Calculations on the ligand transfer F* + AlH(CH3)2 → H* + AlF(CH3)2, which hands H to a top Al atom (originally bonded to 2 O and 2 F) on (0001) surface of fluorinated α-Al₂O₃, 10.2 F atoms/nm² (lateral cell area of 1.37 nm²) with rev-vdW-DF2//r2SCAN+rVV10 (remark: r2SCAN+rVV10 missed its lab check on barriers; a higher saddle may lie on the way; a lower path may exist; the saddle may be that of another motion; the starting site has a lower form) yield an activation barrier (from the adsorbed state) of 0.21 eV, a transition-state energy (relative to the separated reactants) of -1.43 eV, a reverse barrier (from the adsorbed products) of 0.50 eV and an overall barrier (largest rise from any state to a later one, desorption included) of 1.64 eV. Calculations on an N atom (in C4H12N2Si; bonded to 2 C and Si) of reacted SiH(NMe2)3 (split into C4H12N2Si (on Ga and O), H (on Ga) and C2H6N (on Ga)) on bare β-Ga2O3(010) (coverage 0.73 per nm²) with HSE06 ΔSCF on r2SCAN+rVV10 geometries (remark: not checked against measurements; the surface is metastable, as it has a lower form; other products may be lower) yield a core-level N 1s binding-energy shift (relative to N bonded to 2 C and Si in gaseous SiH(NMe2)3) of 0.81 eV. With r2SCAN on HSE06 geometries, we obtain for a Hf–vacancy defect pair (Hf(La)–V(La)) in hexagonal La₂O₃ (charge +1, spin 1/2, about C1 symmetry, nucleus: O with 1 O at 1.33 Å and 2 La at 2.63 to 2.79 Å, part of the defect and with the most spin) (remark: a lower, rearranged state exists; in a test radical the isotropic part was over 25% off the all-electron value) an isotropic ¹⁷O hyperfine coupling a of -68.2 MHz and an axial ¹⁷O hyperfine coupling b (A∥ = a + 2b) of -91.8 MHz. With r²SCAN, we obtain for the Co interstitial at an extrinsic (111) SF in Ge in Fd3̄m (net charge +1 e) a Bader charge of Co (on the lowest site in or beside the fault) of 0.37 e, a distance from Co to its nearest atom (on the lowest site in or beside the fault) of 2.519 Å, a Bader charge of Co (far from the fault) of 0.37 e and a distance from Co to its nearest atom (far from the fault) of 2.521 Å. With ωB97M-V/C-PCM//B3LYP-D4, we obtain for the aqueous cleavage of the Si-Ge bond of SiH2(GeH3)-GeH3 (a cluster model of SiGe) by OH⁻ (1 further explicit water, etchant at 1 mol/L, associative path) (remark: this method missed its lab check; with so few waters the separated reactants lie too high, so the etchant seems too reactive) a Gibbs energy of the reactant complex relative to the separated reactants (25 °C) of 31.7 kJ/mol, a Gibbs energy of the first transition state relative to the separated reactants (Si-O forms, 25 °C) of 23.9 kJ/mol, a Gibbs energy of the first intermediate relative to the separated reactants (adduct, 25 °C) of -36.5 kJ/mol, a Gibbs energy of the second transition state relative to the separated reactants (Si-Ge breaks, 25 °C) of -12.9 kJ/mol, a Gibbs energy of the second intermediate relative to the separated reactants (with the bond broken and a new group on the center, 25 °C) of -44.5 kJ/mol and a Gibbs energy of the third transition state relative to the separated reactants (H transfer, 25 °C) of -28.5 kJ/mol. Calculations on N hopping between interstitial positions in CoSi in P2₁3 (at 1 bar N₂, assuming a dilute solution and no compound formation) with r2SCAN + harmonic transition-state theory (remark: not checked against measurements) yield a log10 of the permeability in atoms/(m s) (100 °C) of -36.1, a log10 of the permeability in atoms/(m s) (400 °C) of -12.2 and a log10 of the permeability in atoms/(m s) (800 °C) of -1.0. With r2SCAN+rVV10, we obtain for the band of the Si-O stretch of OH bonded to Hf and Si (one mode per cell) at the reacting site after the step O-HfI3* + H → O-HfI2* + HI (earlier: HfI4 binds at O-H and loses I as HI) on α-cristobalite SiO2(101) with 4.9 single silanols per nm² (1.6 nm² cell) (remark: such values missed their lab check in r2SCAN+rVV10; the product may have lower forms; less sure, as it couples to atoms that were held) a harmonic wavenumber of 808 cm-1 and a harmonic wavenumber with D in place of H of 795 cm-1. Calculations on the gas-phase protolysis VOCl3 + CH3CH(CH3)OH → VO(CH3CH(CH3)O)Cl2 + HCl with PW6B95-D3(BJ)//ωB97X-D3(BJ) (remark: the same calculation in ωB97M-V missed its lab check on transition metals' reaction enthalpies) yield a reaction enthalpy at 298 K of -26.5 kJ/mol. With HSE06 on r2SCAN geometries, we obtain for an O atom (bonded to 3 In and 1 Zn; 2.68 Å from the defect) at interstitial H (charge +1; as a hydroxyl; nearest metals Zn at 2.5 Å, In at 2.6 Å, In at 2.7 Å, In at 2.9 Å and In at 3.1 Å) in amorphous In-Zn oxide (In:Zn = 5:1) (remark: such values missed their lab check; a learned potential made the glass) a quadrupole coupling C_Q of ¹⁷O of -1.32 MHz. With HSE06 on r2SCAN+rVV10 geometries, we obtain for calcium- and oxygen-doped cubic rocksalt AlN (2.08% of cation sites and 2.08% of anion sites, respectively) (no applied stress, one SQS realization with cell contents Al₄₇CaN₄₇O) (remark: not checked against measurements) a highest filled level relative to the wurtzite phase's (aligned at the anions) of 0.66 eV and a lowest empty level relative to the wurtzite phase's (aligned at the anions) of 1.26 eV. With HSE06 on r2SCAN geometries, we obtain for an O atom (bonded to 2 In, 1 Ga and 1 Zn; 2.59 Å from the defect) at an O vacancy (charge +2; the missing O was bonded to 2 Ga and 1 Zn; nearest metals Zn at 2.1 Å, Ga at 2.4 Å, Zn at 2.9 Å, Ga at 2.9 Å and In at 3.1 Å) in amorphous InGaZnO4 (remark: such values missed their lab check; a learned potential made the glass) a quadrupole coupling C_Q of ¹⁷O of -2.34 MHz. With optB88-vdW//rev-vdW-DF2, we obtain for the reaction SiCl3N(CH3)2* → N(CH3)2* + SiCl3* on Mo/Si-terminated tetragonal MoSi2(110) (remark: the same calculation in rev-vdW-DF2 missed its lab check; only an estimate, as no saddle converged) an activation barrier from the adsorbed reactant of 0.87 eV and an energy of the transition state relative to the gas-phase reactant of -0.87 eV.